Calculated properties

Co1 Ga3 Sc1 [Pm-3m], Si_Ga center (14-fold site), sublattice concentration 1/18 by PBEsol -> electronic DOS in a window of about ±0.4 eV centered on the Fermi energy 0.464 states/eV per atom
Ga1 Ti2 [Cmcm], Hf_Ti center (next to 6 Ga and 6 Ti), 6.25% Hf doping by HSE06 -> electronic DOS in a window of about ±0.4 eV centered on the Fermi energy 0.563 states/eV per atom
Ba1 Ga4 Pd2 Pt1 [R-3m] by r2SCAN+SOC -> electronic DOS in a window of about ±0.4 eV centered on the Fermi energy 0.352 states/eV per atom
Al3 Ir2 Ni1 Ti3 [P-62m], Sn_Al center, sublattice concentration 1/9 by TM -> electronic DOS in a window of about ±0.4 eV centered on the Fermi energy 0.419 states/eV per atom
Au1 Pt3 [Pmmm] by r2SCAN+SOC -> electronic DOS in a window of about ±0.4 eV centered on the Fermi energy 1.082 states/eV per atom
S4 Ta3 [P63/m] by GAM -> electronic DOS in a window of about ±0.4 eV centered on the Fermi energy 0.356 states/eV per atom
Al6 Pt1 Sr1 [P4/mmm], neutral H_i center, 32-atom simulation cell by r2SCAN+SOC -> electronic DOS in a window of about ±0.4 eV centered on the Fermi energy 0.260 states/eV per atom
CdI2-type HfTe2, Zn_Hf center, sublattice concentration 1/9 by HSE06 -> electronic DOS in a window of about ±0.4 eV centered on the Fermi energy 0.251 states/eV per atom
La1 Mg1 Sn2 [I-42m], Zn_Mg center, sublattice concentration 1/8 by r2SCAN -> electronic DOS in a window of about ±0.4 eV centered on the Fermi energy 0.283 states/eV per atom
N4 Ti2 V1 Zr1 [R-3m] by r2SCAN+D3(BJ)-ATM -> electronic DOS in a window of about ±0.4 eV centered on the Fermi energy 0.490 states/eV per atom
Zr3Cu4Si4 [C2/m], Ta substituting for Zr (12-fold site), 1 in 9 by PBEsol -> electronic DOS in a window of about ±0.4 eV centered on the Fermi energy 0.434 states/eV per atom
Fe1 Si1 [Pm-3m], Sb_Fe center, sublattice concentration 1/16 by PBEsol -> electronic DOS in a window of about ±0.4 eV centered on the Fermi energy 0.631 states/eV per atom, spin polarization around the Fermi energy 16.17 %, net spin magnetic moment per cell 1.773 μB, largest on-site spin moment 0.271 μB
C1 N1 Nb2 [P-6m2] by TM -> electronic DOS in a window of about ±0.4 eV centered on the Fermi energy 0.395 states/eV per atom
Mg5 Sc3 [Cmmm] by HSE06 -> electronic DOS in a window of about ±0.4 eV centered on the Fermi energy 0.624 states/eV per atom
C4 Hf2 Nb1 Ti1 [R3m], neutral Ti_Nb center, 32-atom simulation cell by r2SCAN+SOC -> electronic DOS in a window of about ±0.4 eV centered on the Fermi energy 0.201 states/eV per atom
Mg1 Si4 Sr1 [P6/mmm] by vdW-DF2 -> electronic DOS in a window of about ±0.4 eV centered on the Fermi energy 0.449 states/eV per atom
luzonite Cu3AsS4, Pt_As center, sublattice concentration 1/4 by PBEsol -> electronic DOS in a window of about ±0.4 eV centered on the Fermi energy 0.350 states/eV per atom
Au6 Pd1 Ti1 [C2/m] by BEEF-vdW -> electronic DOS in a window of about ±0.4 eV centered on the Fermi energy 0.608 states/eV per atom
Ni3 Pd1 Se6 [R3], neutral Pd_Ni center (site 3 of 3), 30-atom simulation cell by HSE06 -> electronic DOS in a window of about ±0.4 eV centered on the Fermi energy 0.419 states/eV per atom
Fe6 Ga1 Si1 [P4/mmm] by PBEsol -> electronic DOS in a window of about ±0.4 eV centered on the Fermi energy 0.954 states/eV per atom, spin polarization around the Fermi energy -6.14 %, largest on-site spin moment 2.498 μB, MAE (positive for easy axis) -0.006 meV per atom, Ku -0.087 MJ/m³, M_orb for the most magnetic atomic species 0.039 μB
Mo3 S5 Te3 Zr1 [P3m1], Se_S center (site 4 of 5), sublattice concentration 1/20 by r2SCAN+D3(BJ) -> electronic DOS in a window of about ±0.4 eV centered on the Fermi energy 0.204 states/eV per atom, spin polarization around the Fermi energy 24.15 %, net spin magnetic moment per cell 3.256 μB, largest on-site spin moment 0.347 μB
MgZnGaAl2 [I4mm], Li substituting for Mg, 1 in 5 by HSE06 -> electronic DOS in a window of about ±0.4 eV centered on the Fermi energy 0.196 states/eV per atom
W5Mo7 [P2/m], neutral Mo vacancy (site 2 of 4), 24-atom cell by HSE06 -> electronic DOS in a window of about ±0.4 eV centered on the Fermi energy 0.432 states/eV per atom
In1 Rh4 Se8 [F-43m] by HSE06 -> electronic DOS in a window of about ±0.4 eV centered on the Fermi energy 0.477 states/eV per atom